Computed values

HSE06 gives Kurrol's salt (NaPO3) [P21/c] a theoretical minimum direct band gap of 7.06 eV and a theoretical band gap with SOC of 7.06 eV.